zinc-blende AlSb(110)/tetragonal XeF2(101) stack by r2SCAN+rVV10 with HSE06 band edges => valence band offset (AlSb relative to XeF2) 2.18 eV, conduction band offset (AlSb relative to XeF2) -0.14 eV
largely disordered ScV/amorphous HfO2, with 2 O/nm² at the interface by DFT (r2SCAN) (remark: a learned potential made the glass; this method failed its lab check) => eWF 3.291 eV
tetragonal CdGeAs2(100)/cubic InP(100) stack, lattice match 2 by r2SCAN+rVV10 (remark: not checked against measurements) => valence band offset (CdGeAs2 relative to InP) 0.44 eV, conduction band offset (CdGeAs2 relative to InP) -0.49 eV
cubic FeRh(110) deposited on cubic MgAl2O4(110) by r2SCAN+rVV10 => minimum distance across the interface d_min 1.85 Å, interfacial dipole energy 0.43 eV
I41md NbP(103) on P63mc CdSe(10-10) by r2SCAN+rVV10 (remark: this method failed a lab check: work of separation) => work of separation 0.67 J m-2
Td-WTe2(001) deposited on orthorhombic BaCO3(001) by r2SCAN+rVV10 => minimum distance across the interface d_min 3.47 Å, interfacial dipole energy 0.68 eV
CsCl-type SmRh(110) deposited on cubic Fe3O4(110) by r2SCAN+rVV10 => work of separation 2.79 J m-2, minimum distance across the interface d_min 2.26 Å, contact potential difference V_CPD -1.69 eV
Cc Cu2GeS3(010) on Pnma GdGaO3(100) by r2SCAN+rVV10 => work of separation 1.26 J m-2, minimum distance across the interface d_min 1.87 Å, interfacial dipole energy 1.62 eV
cubic InAs(100)/zinc-blende AlSb(100) stack, lattice match 2 by r2SCAN+rVV10 (remark: this method missed its lab check) => conduction band offset (InAs relative to AlSb) -1.43 eV [experiment: the interface of AlSb with InAs: conduction band offset 1.35 eV (AlSb's edge is the higher, InAs Gamma minimum to AlSb X minima)]
Fd-3m MgAl2O4(110) on Pnma Sb2Se3(100) by r2SCAN+rVV10 => work of separation 0.60 J m-2, minimum distance across the interface d_min 2.20 Å, interfacial dipole energy 0.57 eV
Sb in place of Si at the interface of PdSi(001) on Si(111), 1.3×10¹⁴ per cm² by DFT (r2SCAN) (remark: an idealized interface; this method failed its lab check) => n-type SBH 0.46 eV, p-type SBH 0.32 eV
tetragonal Th2N2Te(101) deposited on orthorhombic GeSe(100) by r2SCAN+rVV10 => work of separation 0.97 J m-2, minimum distance across the interface d_min 1.88 Å, interfacial dipole energy -2.00 eV